[r²SCAN+rVV10] Ba4AgTe3 [Pmmm]: Ag-4d N(E_F) per eV per Ag atom = 0.026, Ba-5d N(E_F) per eV per Ba atom = 1.04, Te-5s N(E_F) per eV per Te atom = 0.014, Te-5p N(E_F) per eV per Te atom = 0.057